Calculated properties

Formula & Space group & Functional & Theoretical bandgap energy [eV] \\
\hline
LiIrS$_2$O$_8$ & #12 & HSE06 hybrid DFT & 3.64 \\